Computed values

When a Zn atom (bonded to 4 O; to 5 O without the defect; 1.80 Å from the defect) at an O vacancy (charge 0; the missing O was bonded to 1 In and 3 Zn; nearest metals In at 1.6 Å, Zn at 1.8 Å, Zn at 2.2 Å, Zn at 2.6 Å and In at 3.2 Å) in a-InGaZnO4 is calculated with r2SCAN meta-GGA (remark: not checked against measurements; a learned potential made the glass; with the core hole its sign may differ), the initial-state ΔBE(Zn 1s) vs. the Zn mean in the defect-free film is 0.50 eV and the initial-state Zn 1s core-level shift (CLS) from the same atom's binding energy in the pristine structure is 0.95 eV.